First-principles data

KAgMgF4 (I4mm) by r2SCAN → energy separation ΔE to the next valence band 0.01 eV
Cs4UO5 (cesium uranium oxide) (I4/m, No. 87) by r2SCAN → energy separation ΔE to the next valence band 0.00 eV